First-principles data

Calculations on MnSn<sub>4</sub>Te<sub>5</sub> (I4, No. 79) with r2SCAN+rVV10 yield a nearest-neighbour Mn–Te distance of 2.93 Å and a nearest-neighbour Sn–Te distance of 3.10 Å.
Calculations on MgNiCo<sub>5</sub>O<sub>12</sub> (P1, No. 1) with r2SCAN+U+rVV10 yield a nearest-neighbour Co–O distance of 1.83 Å, a nearest-neighbour Ni–O distance of 1.84 Å and a nearest-neighbour Mg–O distance of 2.09 Å.
Calculations on Fe5Co2 (I4/mmm) with DFT (r2SCAN) yield a Co–Co nearest-neighbor distance of 2.44 Å, a nearest-neighbour Fe–Co distance of 2.44 Å and a Fe–Fe nearest-neighbor distance of 2.47 Å.
With r2SCAN+U, we obtain for Li2CoSnO4 (C2) a nearest-neighbour Sn–O distance of 2.03 Å, a nearest-neighbour Li–O distance of 2.08 Å and a nearest-neighbour Co–O distance of 2.09 Å.
Calculations on Ti<sub>8</sub>CoCu<sub>3</sub> (P4/mmm, No. 123) with DFT (r2SCAN) yield a nearest-neighbour Ti–Co distance of 2.58 Å and a nearest-neighbour Ti–Cu distance of 2.69 Å.
With DFT (r2SCAN), we obtain for Na<sub>2</sub>Pd<sub>3</sub>Pb<sub>2</sub> (R-3m, No. 166) a nearest-neighbour Pd–Pb distance of 2.74 Å, a Pd–Pd nearest-neighbor distance of 2.97 Å and a nearest-neighbour Na–Pd distance of 3.05 Å.
With r2SCAN+rVV10, we obtain for Ag(O<sub>2</sub>)F (P2<sub>1</sub>, No. 4) an O–O nearest-neighbor distance of 1.25 Å and a nearest-neighbour Ag–F distance of 2.21 Å.
Calculations on Np2ONS (P3m1) with DFT (r2SCAN) yield a nearest-neighbour Np–O distance of 2.28 Å, a nearest-neighbour Np–N distance of 2.30 Å and a nearest-neighbour Np–S distance of 2.92 Å.
Calculations on Pd<sub>6</sub>Ag<sub>5</sub>Al (Cmmm, No. 65) with DFT (r2SCAN) yield a nearest-neighbour Pd–Al distance of 2.58 Å and a nearest-neighbour Pd–Ag distance of 2.66 Å.
With r2SCAN+rVV10, we obtain for In<sub>3</sub>Te (Pmmn, No. 59) an In–In nearest-neighbor distance of 3.15 Å and a nearest-neighbour In–Te distance of 3.16 Å.
Calculations on La<sub>6</sub>ZnIn<sub>5</sub> (Cmmm, No. 65) with DFT (r2SCAN) yield a nearest-neighbour La–Zn distance of 3.34 Å and a nearest-neighbour La–In distance of 3.37 Å.
Calculations on Mo<sub>2</sub>Pd<sub>6</sub>Pt (C2/m, No. 12) with DFT (r2SCAN) yield a Mo–Mo nearest-neighbor distance of 2.60 Å, a Pd–Pd nearest-neighbor distance of 2.69 Å, a nearest-neighbour Mo–Pd distance of 2.71 Å and a nearest-neighbour Pd–Pt distance of 2.74 Å.
With DFT (r2SCAN), we obtain for KNa<sub>2</sub>NiO<sub>2</sub> (P2<sub>1</sub>/c, No. 14) a nearest-neighbour Ni–O distance of 1.76 Å, a nearest-neighbour Na–O distance of 2.35 Å and a nearest-neighbour K–O distance of 2.75 Å.
With r2SCAN+rVV10, we obtain for ZnInSnSe<sub>4</sub> (Imma, No. 74) a nearest-neighbour Zn–Se distance of 2.46 Å, a nearest-neighbour In–Se distance of 2.75 Å and a nearest-neighbour Sn–Se distance of 2.80 Å.
With r2SCAN+rVV10, we obtain for NaTmBr<sub>4</sub> (P2/m, No. 10) a nearest-neighbour Tm–Br distance of 2.71 Å and a nearest-neighbour Na–Br distance of 2.90 Å.
Calculations on YMg5Cu2 (Immm) with DFT (r2SCAN) yield a nearest-neighbour Mg–Cu distance of 2.66 Å and a nearest-neighbour Y–Cu distance of 3.04 Å.
With r2SCAN+rVV10, we obtain for C<sub>13</sub>H<sub>12</sub>Br<sub>2</sub>N<sub>4</sub>OZn (P-1, No. 2) a nearest-neighbour N–H distance of 1.03 Å, a nearest-neighbour C–H distance of 1.08 Å, a nearest-neighbour C–O distance of 1.26 Å, a nearest-neighbour C–N distance of 1.30 Å, a C–C nearest-neighbor distance of 1.37 Å and a nearest-neighbour Zn–N distance of 2.03 Å.
Calculations on Mg<sub>2</sub>In<sub>2</sub>Bi<sub>3</sub> (P-1, No. 2) with r2SCAN+rVV10 yield a nearest-neighbour Mg–Bi distance of 2.96 Å and an In–In nearest-neighbor distance of 2.98 Å.
Calculations on C<sub>18</sub>H<sub>8</sub>BrCl<sub>2</sub>F<sub>3</sub>N<sub>4</sub> (P-1, No. 2) with r2SCAN+rVV10 yield a nearest-neighbour C–H distance of 1.08 Å, a nearest-neighbour C–N distance of 1.16 Å, a nearest-neighbour C–F distance of 1.34 Å, a N–N nearest-neighbor distance of 1.34 Å, a C–C nearest-neighbor distance of 1.38 Å and a nearest-neighbour C–Cl distance of 1.72 Å.
Calculations on Er<sub>4</sub>Rh<sub>7</sub>Ge<sub>6</sub> (Im-3m, No. 229) with DFT (r2SCAN) yield a nearest-neighbour Rh–Ge distance of 2.55 Å and a nearest-neighbour Er–Rh distance of 2.93 Å.
Calculations on Ba<sub>2</sub>Sn<sub>2</sub>Ge (C2/m, No. 12) with DFT (r2SCAN) yield a nearest-neighbour Sn–Ge distance of 2.77 Å and a nearest-neighbour Ba–Sn distance of 3.42 Å.
Calculations on Ba2NdWO6 (C2/m) with r2SCAN+U yield a nearest-neighbour W–O distance of 1.92 Å, a nearest-neighbour Nd–O distance of 2.33 Å and a nearest-neighbour Ba–O distance of 2.76 Å.
With DFT (r2SCAN), we obtain for Sc<sub>5</sub>Al (Cmmm, No. 65) a Sc–Sc nearest-neighbor distance of 3.12 Å and a nearest-neighbour Sc–Al distance of 3.13 Å.
Calculations on Pb<sub>2</sub>Cl<sub>3</sub>F (C2/m, No. 12) with r2SCAN+rVV10 yield a nearest-neighbour Pb–F distance of 2.48 Å and a nearest-neighbour Pb–Cl distance of 2.83 Å.